- wurtzite InN in P63mc, interstitial Fe, charge +2, 4 unpaired electrons: PBEsol (remark: the host's gap nearly or wholly closes in this functional) on-site force constant of Fe along the softest direction 8.1 eV/Å², on-site force constant of Fe along the intermediate principal axis 14.9 eV/Å², on-site force constant of Fe along the stiffest direction 14.9 eV/Å²
- wurtzite gallium mononitride in P6₃mc, interstitial Fe, charge +3, 5 unpaired electrons: r²SCAN on-site force constant of Fe along the softest direction 13.6 eV/Å², on-site force constant of Fe along the intermediate principal axis 19.0 eV/Å², on-site force constant of Fe along the stiffest direction 19.0 eV/Å²